## a single Mo adatom on Au(111) under 1.5% of biaxial tension
transition-state theory on r²SCAN+rVV10 results
remark: not checked against measurements; only a scale, as the barrier is under 3 kT
per-path rate constant for hopping in the lowest-barrier direction at 25 °C: 1.8e+11 s⁻¹
per-path rate constant for hopping in the lowest-barrier direction at 100 °C: 2.9e+11 s⁻¹
per-path rate constant for hopping in the lowest-barrier direction at 250 °C: 5e+11 s⁻¹
per-path rate constant for hopping in the lowest-barrier direction at 400 °C: 6.7e+11 s⁻¹

## isolated molybdenum adatom on the (111) surface of aluminum subjected to 1.5% tensile biaxial strain
transition-state theory on r²SCAN+rVV10 results
remark: not checked against measurements; functionals disagree on its spin
per-path rate constant for hopping in the lowest-barrier direction at 25 °C: 4.4e+10 s⁻¹
per-path rate constant for hopping in the lowest-barrier direction at 100 °C: 1.1e+11 s⁻¹

## a single B adatom on W(110)
transition-state theory on PBEsol with r²SCAN+rVV10's prefactor results
remark: the same calculation in r2SCAN+rVV10 missed its lab check on barriers
per-path rate constant for hopping in the lowest-barrier direction at 25 °C: 7.1e-08 s⁻¹
per-path rate constant for hopping in the lowest-barrier direction at 100 °C: 0.00076 s⁻¹
per-path rate constant for hopping in the lowest-barrier direction at 250 °C: 30 s⁻¹
per-path rate constant for hopping in the lowest-barrier direction at 400 °C: 11000 s⁻¹

## single Sn adatom on the Mo(100) surface
transition-state theory on RPBE with PBEsol's prefactor results
remark: the same calculation in r2SCAN+rVV10 missed its lab check on barriers
per-path rate constant for hopping in the lowest-barrier direction at 25 °C: 1.3e-08 s⁻¹
per-path rate constant for hopping in the lowest-barrier direction at 100 °C: 0.00016 s⁻¹
per-path rate constant for hopping in the lowest-barrier direction at 250 °C: 7.2 s⁻¹
per-path rate constant for hopping in the lowest-barrier direction at 400 °C: 2700 s⁻¹

## single Sn adatom on the Pt(111) surface
transition-state theory on PBEsol with r²SCAN+rVV10's prefactor results
remark: the same calculation in r2SCAN+rVV10 missed its lab check on barriers
per-path rate constant for hopping in the lowest-barrier direction at 25 °C: 1.8e+09 s⁻¹
per-path rate constant for hopping in the lowest-barrier direction at 100 °C: 7.2e+09 s⁻¹
per-path rate constant for hopping in the lowest-barrier direction at 250 °C: 3.5e+10 s⁻¹
per-path rate constant for hopping in the lowest-barrier direction at 400 °C: 8.4e+10 s⁻¹

## isolated Au atom on a single WS2 layer
transition-state theory on r²SCAN+rVV10 results
remark: this method missed its lab check on barriers; the prefactor is assumed, and may be tenfold off
per-path rate constant for hopping in the lowest-barrier direction at 25 °C: 1.2e+11 s⁻¹
per-path rate constant for hopping in the lowest-barrier direction at 100 °C: 3.3e+11 s⁻¹

## a single Al adatom on Rh(111) under 3% of biaxial compression
transition-state theory on r²SCAN+rVV10 with PBEsol's prefactor results
remark: not checked against measurements; the slab's magnetism may be an artefact
per-path rate constant for hopping in the lowest-barrier direction at 25 °C: 4.9e+09 s⁻¹
per-path rate constant for hopping in the lowest-barrier direction at 100 °C: 1.8e+10 s⁻¹
per-path rate constant for hopping in the lowest-barrier direction at 250 °C: 8.4e+10 s⁻¹

## single Sb adatom on the Ta(100) surface
transition-state theory on PBEsol with r²SCAN+rVV10's prefactor results
remark: the same calculation in r2SCAN+rVV10 missed its lab check on barriers
per-path rate constant for hopping in the lowest-barrier direction at 25 °C: 5.8e-22 s⁻¹
per-path rate constant for hopping in the lowest-barrier direction at 100 °C: 3.7e-15 s⁻¹
per-path rate constant for hopping in the lowest-barrier direction at 250 °C: 2.2e-07 s⁻¹
per-path rate constant for hopping in the lowest-barrier direction at 400 °C: 0.0043 s⁻¹

## single Rh adatom on the Zn(0001) surface
transition-state theory on RPBE results
remark: the same calculation in r2SCAN+rVV10 missed its lab check on barriers; the adatom is partly embedded, or the surface buckles under it; the prefactor is assumed, and may be tenfold off
per-path rate constant for hopping in the lowest-barrier direction at 25 °C: 56000 s⁻¹
per-path rate constant for hopping in the lowest-barrier direction at 100 °C: 2.9e+06 s⁻¹
per-path rate constant for hopping in the lowest-barrier direction at 250 °C: 2.8e+08 s⁻¹
per-path rate constant for hopping in the lowest-barrier direction at 400 °C: 3.8e+09 s⁻¹

## single Ru adatom on Ru(0001) with a 3:1 Ru:Sb mixed surface layer
transition-state theory on RPBE with PBEsol's prefactor results
remark: not checked against measurements; functionals disagree on its spin; the added element's arrangement is assumed
per-path rate constant for hopping in the lowest-barrier direction at 25 °C: 260 s⁻¹
per-path rate constant for hopping in the lowest-barrier direction at 100 °C: 26000 s⁻¹

## a single V adatom on Pd(111)
transition-state theory on RPBE with PBEsol's prefactor results
remark: the same calculation in r2SCAN+rVV10 missed its lab check on barriers; functionals disagree on its spin; the slab's magnetism may be an artefact; only a scale, as the barrier is under 3 kT
per-path rate constant for hopping in the lowest-barrier direction at 400 °C: 4.1e+11 s⁻¹

## Pt adatom on graphene, biaxial tensile strain ε = 1.5%, single-adatom limit
transition-state theory on rev-vdW-DF2 with r²SCAN+rVV10's prefactor results
remark: the same calculation in r2SCAN+rVV10 missed its lab check on barriers; only a scale, as the barrier is under 3 kT
per-path rate constant for hopping in the lowest-barrier direction at 400 °C: 1.4e+11 s⁻¹